Simulation summary

## Al2Y [Fd-3m], interstitial O next to a vacancy of Y
RPBE results
remark: not checked against measurements
formation energy above that of the most favorable O site, at the Al-rich extreme where the formation energy of a native defect falls to zero: 0.17 eV
formation energy above that of the most favorable O site, at the Y-rich extreme where the formation energy of a native defect falls to zero: 2.50 eV
formation energy relative to the most stable O site, at the midpoint of the chemical potential range: 1.33 eV

## O diffusion in bulk hcp Ti
r²SCAN results
remark: this method missed its lab check
activation energy of diffusion, Ea, with any defect formation energy included: 2.26 eV

## Ge(100)-(2×1)-H with singly H-terminated dimer atoms, reaction Ge-H* + WF6 → Ge-F* + WHF5 (ligand's swap with surface hydrogen), 1.28 nm² cell
r²SCAN+rVV10 results
Ge-F bond length of the newly formed bond in the product: 1.76 Å

## free-standing ZrO₂ slab (parent phase: polar orthorhombic Pca21, orientation: (001), cation layers: 2), polar axis c, 1×2 cell, with 1 × (O²⁻ added on the positive face and O²⁻ taken off on the negative face) per 53 Å² cell, faces named by its polarization as cut
r²SCAN on r²SCAN+rVV10 geometries results
remark: not checked against measurements; the film left that phase as it relaxed, and what it became depends on the search; rough, as the bare film leaves this phase
per-pair energy of adding charges to the surfaces of the bare film (negative means energetically favourable): -1.019 eV

## GaN (wurtzite), Li content 4.17% and Ta content 4.17% of cation sites, stress-free, one quasi-random Ga44Li2Ta2N48 cell
HSE06 results
remark: not checked against measurements
static dielectric constant perpendicular to c at fixed strain: 9.73
c-axis static dielectric constant, strain-clamped: 11.13

## aqueous conversion of [Ag(C2H4NO2)2]⁻ (linear, singlet, ligand bound by 2 amine N) to [Ag(C2H4NO2)2]⁻ (T-shaped, singlet, ligand bound by 2 amine N and 1 carboxyl O), ligand, in any protonation state: glycinate
ωB97M-V/SMD//B3LYP-D4 with 12 explicit outer waters and a learned potential's vibrations results
remark: not checked against measurements; unsure by about 10 kJ/mol
standard-state Gibbs free energy change (25 °C): 13.0 kJ mol⁻¹

## amorphous InGaZnO4 with 6.9 OH per nm², band of the bend of OH bonded to Ga and In (the highest in wavenumber of 5 such; one mode per cell) at the reacting site after the step O-SiH2(NEt2)* + H2O → O-SiH2(OH)* + HNEt2 (earlier: SiH2(NEt2)2 binds at O-H and loses NEt2 as HNEt2), 1.2 nm² cell
PBEsol results
remark: such values missed their lab check in r2SCAN+rVV10; one small patch, and a learned potential made the glass; the product may have lower forms
harmonic frequency: 1127 cm-1

## CH₃O adsorbate on Ir(111) with an existing adlayer of 1.9 C5H4Me per nm², 1.61 nm² cell
rev-vdW-DF2 results
remark: this method missed its lab check on clean surfaces; the clean surface's cell may differ in width
ΔΔE_ads vs. clean surface (positive = weaker binding): 0.00 eV

## clean Re(0001), ordered monolayer of the amine C4H11N (R-NH2 → RNH2*, R = butyl)
BEEF-vdW on rev-vdW-DF2 geometries results
remark: not checked against measurements; a small difference, which magnifies errors
incremental reaction energy per added molecule (3.81 → 4.36 nm⁻², negative if exothermic): -0.8 eV
incremental reaction energy per added molecule (4.36 → 5.08 nm⁻², negative if exothermic): -0.2 eV

## (1̄11)-oriented monoclinic HfO₂ after surface hydroxylation (2.3 × 10¹⁴ terminal and 2.3 × 10¹⁴ bridging OH groups/cm²), N atom (in C9H23HfN3; bonded to 2 C and Hf, and to Hf of the surface; one of 2 alike) of the adsorbed product of the step O-Hf(NEtMe)3* + O → O-Hf(NEtMe)2(NMeCHMe)* + OH (earlier: Hf(NEtMe)4 binds at O-H and loses NEtMe as HNEtMe), coverage 0.76 per nm²
PBEsol ΔSCF on r²SCAN+rVV10 geometries results
remark: not checked against measurements; the product may have lower forms
N 1s core-level shift relative to N bonded to 2 C and one Hf in gas-phase Hf(NEtMe)4: 0.16 eV

## non-crystalline In₂O₃, In atom (bonded to 5 O; to 6 O without the defect; 3.10 Å from the defect) at interstitial H (charge -1; as a hydroxyl; nearest metals In at 2.5 Å, In at 2.7 Å, In at 2.8 Å, In at 2.9 Å and In at 2.9 Å)
HSE06 on r²SCAN geometries results
remark: such values missed their lab check, which had only other elements; a learned potential made the glass; it may ionize in a larger cell; metals trap two of the electrons, and in HSE06 such forms are almost never as stable as charge +1; includes a lasting rearrangement of the glass
¹¹⁵In C_Q: 229 MHz

## amorphous multicomponent oxide with In, Ga and Zn cations in a mole ratio of 1:1:4, O atom (bonded to 1 In, 1 Ga and 2 Zn; 2.95 Å from the defect) at an O vacancy holding two H (charge 0; as two H on metals; the missing O was bonded to 1 In, 1 Ga and 2 Zn; nearest metals Ga at 1.8 Å, Zn at 2.1 Å, In at 2.4 Å, Zn at 2.6 Å and Ga at 3.3 Å)
r²SCAN results
remark: such values missed their lab check; a learned potential made the glass
C_Q (e²qQ/h) of ¹⁷O: -2.60 MHz
quadrupole asymmetry parameter η: 0.59

## sapphire (Al₂O₃), hafnium-nitrogen pair (Hf_Al–N_O), charge -1, spin 1/2, about C1 symmetry, nucleus: Al with 6 O at 1.85 to 2.00 Å, 3.46 Å from the atom with the most spin
DD-PBE0 on HSE06 geometries results
²⁷Al quadrupolar coupling constant: -6.19 MHz
net unpaired spin inside the atomic Voronoi polyhedron: 0.005 electrons

## the reaction Ta(CH3O)N* + H* → TaN* + CH3OH* on N-terminated ε-TaN(10-11)
optB88-vdW//rev-vdW-DF2 results
remark: this method puts whole depositions too far uphill
surface reaction energy ΔE, each adsorbate in its own cell: 1.85 eV

## clean Mo(110), band of the bend of CH bonded to two C and two Mo (mixed with the C-C stretch of CH bonded to two C and two Mo; the 5th highest in wavenumber of 7 such; 2 modes per cell) at the reacting site after the step RuCp2 → Ru(C5H5)* + C5H5*, 1.1 nm² cell
PBEsol results
remark: such values missed their lab check in r2SCAN+rVV10; the product may have lower forms
intensity-weighted band centre (harmonic): 898 cm-1

## O interstitial near the interfaces of Hf₀.₅Zr₀.₅O₂ on SiO₂ on Si(001), 1.5 Å into the amorphous SiO2 from interface 2, the first interface of SiO2 with Hf0.5Zr0.5O2, bonded to 1 O + 1 Si at charge 0, bonded to 2 Si at charge -2
HSE06 results
remark: one site in one model; the defect moves or rebonds away from this site; its depth differs with its charge; this method missed its lab check
isotropic O-17 hyperfine coupling constant of the atom with the largest spin density, charge state -1: -37.4 MHz